- LaOCl on Bi2Se3: r²SCAN+rVV10 areal binding energy 11.3 meV/Å^2, d_int 3.31 angstrom, potential step due to the interface dipole -0.0699 eV
- VFeSb(110) (F-43m) on HfO2(110) (Pca2_1): r²SCAN+rVV10 interface separation energy 1.64 J m⁻², smallest cross-interface atomic separation 1.85 angstrom, interface dipole potential step ΔV 1.34 eV
- HgIn(11-20) (R-3m) on WSi2(001) (I4/mmm): r²SCAN+rVV10 interface separation energy 1.67 J m⁻², smallest cross-interface atomic separation 2.58 angstrom, Φ(HgIn) − Φ(WSi2) -0.620 eV
- R-3m Bi2Te3(0001) on Pm-3m TlBr(110), fit 2: r²SCAN+rVV10 interface separation energy 0.292 J m⁻², smallest cross-interface atomic separation 3.51 angstrom, interface dipole potential step ΔV -0.0752 eV
- InSr (Pm-3m, No. 221), partner: MgO(001), face: (0 0 1): r2SCAN meta-GGA r2SCAN-calculated adhesion work W_adh at the interface with MgO(001) 0.43 J m⁻², r2SCAN wetting ratio Wa/Wc on MgO(001) substrates 0.26
- Hf3Au on amorphous HfO2: r2SCAN meta-GGA (remark: a learned potential made the glass; this method failed a lab check: effective work function on HfO₂) effective gate work function φm,eff 3.48 eV
- GaLaMg (P-62m, No. 189): r2SCAN meta-GGA exothermicity of the reaction with Mg(s) 0.02 eV per Mg atom, first-step mass gain due to Mg uptake 44.3 %
- Al(111) (Fm-3m) on Sr3V2O8(0001) (R-3m): r²SCAN+rVV10 smallest cross-interface atomic separation 1.88 angstrom, interface dipole potential step ΔV 3.30 eV
- Cs2P3(111) (Fmmm) on InSe(0001) (P-6m2): r²SCAN+rVV10 interface separation energy 0.271 J m⁻², smallest cross-interface atomic separation 3.62 angstrom, interface dipole potential step ΔV -1.86 eV
- Pmmn Cu3Sn(100) on Pnma SrCaGe(001): r²SCAN+rVV10 (remark: this method failed a lab check: work of separation) interface separation energy 1.40 J m⁻²
- NiSi(001) (Pnma) on Cu(100) (Fm-3m), fit 2: r²SCAN+rVV10 interface separation energy 3.17 J m⁻², smallest cross-interface atomic separation 2.23 angstrom, Φ(NiSi) − Φ(Cu) -0.137 eV
- R-3 Mo3Te4(10-11) on Pmc21 ScAlN2(010) [wurtzite (10-10)]: r²SCAN+rVV10 (remark: this method failed a lab check: work of separation) interface separation energy 1.20 J m⁻²
- Bi(01-12) (R-3m) on YN(100) (Fm-3m): r²SCAN+rVV10 (remark: this method failed a lab check: work of separation) interface separation energy 0.642 J m⁻²
- P-4m2 Ga2AsP(100) [zincblende (110)] on I4/mmm Bi2O2Te(103): r²SCAN+rVV10 with HSE06 band edges valence band offset Ev(Ga2AsP) − Ev(Bi2O2Te) -0.184 eV, conduction band offset Ec(Ga2AsP) − Ec(Bi2O2Te) 1.37 eV
- P63/mmc NiAs(10-11) on Pnma LaAsTe(101): r²SCAN+rVV10 with HSE06 band edges (remark: this method failed a lab check: a barrier's change between two metals on one substrate) barrier height ΦBn 0.303 eV, barrier height ΦBp 0.152 eV
- MgBr2/BiOI heterobilayer: r²SCAN+rVV10 with HSE06 band edges (remark: this method failed a lab check: barrier for holes) valence band offset Ev(BiOI) − Ev(MgBr2) 1.29 eV